DFT results

formula  space group  system  functional  remark  result
CoPdCuSn  P3m1, no. 156  -  r2SCAN meta-GGA  -  density of states within about 0.2 eV of the Fermi level 0.627 states/eV per atom; mean Fermi velocity 1.843 10⁵ m/s
AgGa2Al3  C2/m, no. 12  (010) face, 8.7 Å thin film  mBEEF  doubtful  density of states within about 0.2 eV of the Fermi level 0.334 states/eV per atom
NbMoS4  Cm, no. 8  2D sheet, thickness of 2 layers  DFT-LDA  -  density of states within about 0.2 eV of the Fermi level 0.560 states/eV per atom
ZrTaSi  P4/nmm, no. 129  (100) face, 9.5 Å thin film  HISS  -  density of states within about 0.2 eV of the Fermi level 0.635 states/eV per atom
MgHfBi  -  slab cut parallel to the (100) plane, t_film ≈ 11 Å, surface ∥ parent {110}_tet  HSE06 hybrid DFT  -  density of states within about 0.2 eV of the Fermi level 0.336 states/eV per atom
Fr2BiF6  -  (10-11) film, about 8 Å thick (on the ordered crystal's own axes)  DFT (PBEsol)  -  density of states within about 0.2 eV of the Fermi level 0.566 states/eV per atom
LaCrOSe2  C2/m, no. 12  -  r2SCAN+rVV10  -  density of states within about 0.2 eV of the Fermi level 0.072 states/eV per atom; spin polarisation near the Fermi level 62.18 %; largest spin moment on one atom 3.038 μB
SrCu3  R-3m, no. 166  (11-20) face, 4.2 Å thin film  N12-SX  -  density of states within about 0.2 eV of the Fermi level 0.281 states/eV per atom